First-principles data

an O vacancy near the interface of Hf0.5Zr0.5O2/SiO2 on Si(001), 0.9 Å into the amorphous Hf0.5Zr0.5O2 from interface 3, the second interface of SiO2 with Hf0.5Zr0.5O2, at a site bonded to 1 Si + 2 Zr by TASK (remark: one site in one model; shallow levels aren't counted; includes a wider rearrangement of the stack; a lower structure may be missing) => most stable defect charge state with the Fermi energy at the top of the silicon valence band 2 e, charge state of lowest formation energy at the Si conduction band minimum 0.00 e
interstitial H near the Si(001)/HfO₂ interface, 3.7 Å into Si from interface 1, upper Si(001)/HfO₂ interface, 2 Si bonds at q = +1, 1 Si bonds at q = -1 by TASK (remark: one site in one model; shallow levels aren't counted; its depth differs with its charge) => most stable defect charge state with the Fermi energy at the top of the silicon valence band 1 e, charge state of lowest formation energy at the Si conduction band minimum -1 e
O vacancy near the interface of HfO₂ on SiO₂ on Si(110), site bound to 3 Hf in a-HfO₂, 1.5 Å away from interface 2, the first between SiO₂ and HfO₂ by TASK (remark: one site in one model; shallow levels aren't counted; a lower structure may be missing) => most stable defect charge state with the Fermi energy at the top of the silicon valence band 2 e, charge state of lowest formation energy at the Si conduction band minimum 0.00 e
O vacancy close to the Si(001)/Al₂O₃ interface, defect 1.4 Å deep in amorphous Al₂O₃ from its interface (no. 1) with the top surface of (001)-oriented Si, at a site with bonds to 2 Al and 1 Si by r2SCAN meta-GGA (remark: one site in one model; shallow levels aren't counted; a nearby site is lower; a lower state of another sort isn't counted) => most stable defect charge state with the Fermi energy at the top of the silicon valence band 1 e, charge state of lowest formation energy at the Si conduction band minimum 0.00 e
silicon vacancy close to the Si(110)/SiO₂ interface, site with 4 bonded Si neighbours, 6.7 Å into Si from interface 1 by HSE06 hybrid DFT (remark: one site in one model; shallow levels aren't counted; a nearby site is lower; a lower state of another sort isn't counted) => most stable defect charge state with the Fermi energy at the top of the silicon valence band 1 e, charge state of lowest formation energy at the Si conduction band minimum -2 e
interstitial H near the Si(001)/Si₃N₄ interface, 7.2 Å deep in the Si from interface 1, bonds to 2 Si at charge +1 vs. 1 Si at charge -1 by HISS (remark: one site in one model; shallow levels aren't counted) => most stable defect charge state with the Fermi energy at the top of the silicon valence band 1 e, charge state of lowest formation energy at the Si conduction band minimum -1 e
Si dangling bond back-bonded to two Si and one O near the interface of the ZrO₂/SiO₂/Si(001) stack, 0.5 Å inside the Si from interface 4, where its bottom (001) surface meets SiO₂ by HSE06 hybrid DFT (remark: one site in one model; shallow levels aren't counted) => most stable defect charge state with the Fermi energy at the top of the silicon valence band 1 e, charge state of lowest formation energy at the Si conduction band minimum -1 e